Simulation summary

- SnMg2SiN4 (space group #6): LDA (remark: doubtful: it includes the strain energy of another functional's geometry) formation energy referenced to the P3m1 phases of MgSiN2 and MgSnN2 -4.301 meV atom⁻¹